First-principles data

| Formula | Space group | Theory | Computed smallest direct gap [eV] |
|---|---|---|---|
| SbAs3Se6 | P21/m | r²SCAN+D3(BJ) | 0.796 |